Relaxed structures from a DFT study of the aqueous cleavage of the Si-C bond of SiF3-C(SiH3)3 (a cluster model of SiC or SiCO) by F⁻; 3 further explicit waters

They can include metastable forms and fragments. Learned potentials proposed many of the starting structures.

The reactants' complex (1 C, 4 F, 15 H, 3 O and 4 Si atoms, charge -1, singlet), relaxed in B3LYP-D4 in a continuum of water:
27
pbc="F F F"
F 0.171 -1.819 0.129
Si 0.711 -0.685 -0.856
F 1.461 -1.472 -2.025
F 1.86 0.082 -0.061
C -0.594 0.419 -1.46
Si -1.629 -0.419 -2.827
Si 0.146 2.021 -2.188
Si -1.789 0.929 -0.062
F 1.369 -0.68 3.292
O 1.595 1.832 2.712
O 2.87 -2.399 2.061
O -1.055 -1.555 3.028
H -1.843 -1.847 -2.492
H -0.924 -0.31 -4.127
H -2.933 0.281 -2.902
H 1.386 1.708 -2.938
H -0.859 2.612 -3.102
H 0.45 2.972 -1.092
H -2.757 -0.163 0.193
H -1.024 1.227 1.171
H -2.509 2.145 -0.511
H 1.499 0.859 2.916
H 1.075 1.965 1.906
H 2.28 -1.738 2.523
H 2.275 -2.896 1.482
H -1.111 -1.856 2.11
H -0.121 -1.214 3.12

The products' complex (1 C, 4 F, 15 H, 3 O and 4 Si atoms, charge -1, singlet), relaxed in B3LYP-D4 in a continuum of water:
27
pbc="F F F"
F -0.908 -2.221 1.288
Si 0.319 -1.793 2.29
F 1.138 -3.212 1.883
F 0.213 -2.313 3.842
C -0.158 0.001 -1.271
Si -1.805 -0.838 -1.606
Si 1.311 -1.024 -1.823
Si -0.122 1.75 -1.944
F -0.617 -0.417 2.75
O -1.276 1.993 1.707
O 1.49 1.879 1.682
O 1.578 -0.873 1.772
H -1.694 -2.318 -1.577
H -2.293 -0.455 -2.959
H -2.82 -0.406 -0.614
H 2.588 -0.318 -1.541
H 1.236 -1.261 -3.29
H 1.332 -2.343 -1.147
H -0.046 1.735 -3.428
H -1.352 2.488 -1.55
H 1.055 2.492 -1.422
H -1.2 1.066 2.015
H -1.815 1.951 0.902
H 1.899 2.16 0.85
H 1.487 0.11 1.791
H -0.069 0.094 -0.175
H 0.53 2.074 1.576

An intermediate (1 C, 4 F, 15 H, 3 O and 4 Si atoms, charge -1, singlet), relaxed in B3LYP-D4 in a continuum of water:
27
pbc="F F F"
F -0.613 1.605 0.27
Si 0.085 0.16 -0.063
F 1.722 0.021 -0.045
F 0.209 0.658 -1.705
C -0.988 -1.333 -0.439
Si 0.121 -2.847 -0.635
Si -2.179 -1.679 0.99
Si -1.961 -1.104 -2.043
F 0.115 -0.147 1.639
O 1.628 3.135 -1.818
O 2.609 3.304 0.801
O 1.56 1.834 2.906
H 0.938 -3.071 0.582
H 1.03 -2.692 -1.798
H -0.721 -4.052 -0.86
H -3.282 -2.55 0.503
H -1.518 -2.396 2.107
H -2.793 -0.428 1.499
H -2.99 -2.174 -2.142
H -1.105 -1.218 -3.248
H -2.673 0.198 -2.059
H 0.952 2.372 3.436
H 1.949 3.163 -0.888
H 3.547 3.063 0.794
H 2.219 2.771 1.536
H 1.13 2.301 -1.878
H 1.008 1.105 2.554

An intermediate (1 C, 4 F, 15 H, 3 O and 4 Si atoms, charge -1, singlet), relaxed in B3LYP-D4 in a continuum of water:
27
pbc="F F F"
F -1.668 1.62 -0.572
Si -0.186 0.8 -0.534
F 1.453 0.363 -0.436
F -0.024 1.015 -2.211
C -0.902 -1.012 -0.641
Si 0.478 -2.27 -0.483
Si -2.109 -1.356 0.753
Si -1.751 -1.298 -2.285
F -0.246 0.843 1.198
O 0.56 2.647 -0.387
O 2.609 2.938 1.262
O 1.915 0.778 2.8
H 1.22 -2.154 0.798
H 1.444 -2.216 -1.609
H -0.092 -3.652 -0.499
H -1.42 -1.604 2.047
H -3.1 -0.27 0.957
H -2.897 -2.591 0.471
H -0.794 -1.399 -3.418
H -2.749 -0.246 -2.61
H -2.499 -2.589 -2.273
H 2.438 -0.024 2.649
H -0.109 3.29 -0.102
H 3.452 2.802 0.803
H 2.507 2.156 1.86
H 1.349 2.757 0.229
H 1.12 0.673 2.232

An intermediate (1 C, 4 F, 15 H, 3 O and 4 Si atoms, charge -1, singlet), relaxed in B3LYP-D4 in a continuum of water:
27
pbc="F F F"
F -1.833 -4.665 -1.52
Si -0.711 -3.493 -1.197
F -0.577 -3.106 -2.764
F 0.258 -4.546 -0.441
C 0.032 1.952 0.062
Si -0.659 3.376 0.948
Si -0.866 1.363 -1.392
Si 1.836 1.76 0.065
F -1.743 -2.629 -0.297
O -0.599 -0.006 2.064
O 0.6 -2.252 -0.882
O 1.156 -1.896 1.513
H -0.039 3.557 2.297
H -2.133 3.24 1.175
H -0.517 4.726 0.301
H -0.299 0.074 -1.914
H -0.887 2.234 -2.617
H -2.311 1.087 -1.118
H 2.262 0.454 -0.527
H 2.409 1.803 1.447
H 2.645 2.782 -0.686
H -1.492 -0.335 1.878
H -0.41 0.683 1.33
H 0.446 -1.372 -1.282
H 0.886 -2.093 0.132
H 2.041 -1.52 1.642
H 0.506 -1.176 1.783

A reactant or product on its own (1 C, 3 F, 9 H and 4 Si atoms, singlet), relaxed in B3LYP-D4 in a continuum of water:
17
pbc="F F F"
F -2.48 0.272 -1.456
Si -1.012 -0.352 -1.519
F -1.226 -1.911 -1.789
F -0.364 0.227 -2.858
C -0.025 -0.01 -0.039
Si -1.071 -0.208 1.545
Si 0.661 1.772 -0.063
Si 1.462 -1.199 0.094
H -1.973 -1.377 1.406
H -1.872 1.018 1.771
H -0.143 -0.42 2.68
H 0.983 2.154 1.332
H -0.359 2.695 -0.615
H 1.887 1.824 -0.894
H 2.467 -0.571 0.984
H 1.019 -2.491 0.671
H 2.049 -1.424 -1.248
